PBE gives ScAlSi2O7 [C2] (-0.75% biaxial strain in the (100) plane) a volume per atom of 10.7 Å3/atom. PET-OMat-S (machine-learned potential) gives CuIn4 [C2/m] a volume per atom of 23.8 Å3/atom. PBE predicts that Pt2Si [P63/mmc, #194] has a lattice constant a of 4.082 Å, a c lattice constant of 6.311 Å, a mass density of 15.25 g/cm^3 and an average nearest-neighbor distance ⟨d_NN⟩ of 2.516 Å. In the lab, Pt2Si (I4/mmm) shows a density of 16.268 g/cm³ (X-ray). PET-OMAD-S (machine-learned potential) gives ZrTiSi2 [Pmm2] (remark: doubtful) a lowest Γ-point phonon frequency excluding acoustic modes (imaginary reported as negative) of 94.34 cm-1. PBEsol predicts that LiSbOS [R3m, #160] has a directional harmonic mean hole mass ⟨1/m_h*⟩⁻¹ of 0.657 m₀. PBE+D3(BJ) gives GaVS2Se2 [P-4m2, #115] (ε_biax = -4.5% in the (001) plane, all other strains zero) a near-Fermi-level density of states (DOS, window half-width ≈ 0.2 eV) of 0.464 states/eV per atom, a spin polarization P close to the Fermi level of 62.11 %, a max. atomic spin moment m_s of 1.008 μ_B and a mean in-plane stress σ_∥ (positive = tensile) of -4.123 GPa. PBEsol predicts that Mn2NiZn [P4/mmm] (+2% uniaxial strain along [100]) has a magnetization M of 1.89 μB/atom. MACE-MPA-0 (machine-learned potential) predicts that MnCo3 [P63/mmc, #194] has a heat of formation of 0.01 eV/atom. GLLB-SC predicts that PAsO4 [Pnma] (-3% biaxial strain in the (100) plane, other dimensions held) (remark: doubtful) has a CBM effective mass of 1.31 m₀. PBE+D3(BJ) predicts that Cd2Mg6S5Se3 [P3m1, #156] ((0001) plane strained biaxially by -1.5%) has a CBM effective mass of 0.22 m₀. MEAM (force field) gives MnFe2Co2Ni7 [Amm2, #38] ((001) plane strained biaxially by -1.2%) a strain energy per atom of 3.504 meV per atom and a mean in-plane stress σ_∥ (positive = tensile) of -4.182 GPa. rev-vdW-DF2 gives CrGaS2Br2 [Pmm2, #25] a lattice constant a of 3.551 Å, a b of 4.819 Å, a c lattice constant of 7.965 Å, a mass density of 4.212 g/cm^3 and an average nearest-neighbor distance ⟨d_NN⟩ of 2.453 Å. PBE predicts that TiO2 [Pnma, #62] has a longest Ti–neighbour distance in the first coordination sphere of 1.993 Å. PBE gives Cd4Se3Te [P3m1] (+1.2% biaxial strain in the (0001) plane) a volume per atom of 31.8 Å3/atom. r2SCAN+D3(BJ) predicts that Zn2N [R-3m, #166] has a near-Fermi-level density of states (DOS, window half-width ≈ 0.2 eV) of 0.257 states/eV per atom and an average Fermi velocity of 7.309 10⁵ m/s. GW (G0W0 from PBE) predicts that ScAlN2 [P-6m2, #187] (+4.5% shear, axes [1-100] and [0001]) has a calculated direct band gap of 2.673 eV.